Calculated properties

Calculations on Sr2SSe [#123] with r²SCAN (remark: without LO-TO splitting) yield an ω_max(Γ) of 183 1/cm.

Calculations on MgMnSi [#129] with rVV10 (remark: not the ground state; without LO-TO splitting) yield an ω_max(Γ) of 361 1/cm.

With GGA-PBEsol, we obtain for BeZn4Se5 [I-4] (remark: without LO-TO splitting) an ω_max(Γ) of 470 1/cm.

With PET-OMAD-S (machine-learned potential), we obtain for LiVTe2 [#194] ((0001) biaxial strain, ε = +2%) (remark: without LO-TO splitting) an ω_max(Γ) of 299 1/cm.

Calculations on SrCu4Sb2 [#166] with DFT-LDA (remark: without LO-TO splitting) yield an ω_max(Γ) of 210 1/cm.

With r²SCAN, we obtain for Na2GeBr2Cl2 [Cmmm] (remark: without LO-TO splitting) an ω_max(Γ) of 211 1/cm.

Calculations on FeB-type hafnium monosilicide ((100) biaxial strain, ε = +1.5%) with GGA-PBEsol (remark: without LO-TO splitting) yield an ω_max(Γ) of 394 1/cm.

Calculations on Mg2Sc2MoWO8 [C2/m] (+0.75% uniaxial strain along [010]) with HSE (remark: not the ground state; without LO-TO splitting) yield an ω_max(Γ) of 658 1/cm.

Calculations on SrMg2Sn2 [#139] (+2.4% [110] uniaxial strain, lateral dimensions fixed) with r²SCAN (remark: without LO-TO splitting) yield an ω_max(Γ) of 243 1/cm.

Calculations on CaPtPb2O6 [#65] (uniaxial strain ε = +1.5% along [100]) with HSE (remark: without LO-TO splitting) yield an ω_max(Γ) of 651 1/cm.

Calculations on C15 Cr2Zr [Fd-3m] with PET-OMat-S (machine-learned potential) (remark: without LO-TO splitting) yield an ω_max(Γ) of 332 1/cm.

Calculations on HfSi3C4 [#115] with r²SCAN (remark: without LO-TO splitting) yield an ω_max(Γ) of 865 1/cm.

With SOGGA, we obtain for InGa3P2Sb2 [#160] (strained +1.5% in shear between [11-20] and [1-100]) (remark: without LO-TO splitting) an ω_max(Γ) of 355 1/cm.

Calculations on MnCo2Sn4 [R-3m] with r²SCAN (remark: without LO-TO splitting) yield an ω_max(Γ) of 218 1/cm.

With GGA-PBEsol, we obtain for LiNbSeO6 [#146] (remark: doubtful: two programs disagree under PBEsol; without LO-TO splitting) an ω_max(Γ) of 858 1/cm.

Calculations on Mg3Cd3Se2Te4 [#156] (+1% (0001) biaxial strain, out-of-plane dimension fixed) with r²SCAN (remark: without LO-TO splitting) yield an ω_max(Γ) of 296 1/cm.

With PET-MAD-S 1.6 (machine-learned potential), we obtain for Sn2O [P-3m1] (remark: without LO-TO splitting) an ω_max(Γ) of 158 1/cm.

Calculations on HfAgZn2 [#225] with PET-OMat-S (machine-learned potential) (remark: without LO-TO splitting) yield an ω_max(Γ) of 175 1/cm.

With HISS+SOC, we obtain for LaThN2I [#11] (at 2 GPa) (remark: without LO-TO splitting) an ω_max(Γ) of 638 1/cm.

With GGA-PBEsol, we obtain for Al3BN2P2 [#115] (+2.4% (001) biaxial strain, out-of-plane dimension fixed) (remark: without LO-TO splitting) an ω_max(Γ) of 681 1/cm.

Calculations on SrMoF6 [#149] ((11-20) biaxial strain, ε = -0.8%) with GGA-PBEsol (remark: without LO-TO splitting) yield an ω_max(Γ) of 609 1/cm.

Calculations on BAl2N3 [#9] (+2% (100) biaxial strain, out-of-plane dimension fixed) with r²SCAN (remark: without LO-TO splitting) yield an ω_max(Γ) of 837 1/cm.

With GGA-PBEsol, we obtain for Pd2AuInSn [P3m1] (remark: without LO-TO splitting) an ω_max(Γ) of 212 1/cm.

With r²SCAN, we obtain for GaIn3N3As [#156] (remark: without LO-TO splitting) an ω_max(Γ) of 604 1/cm.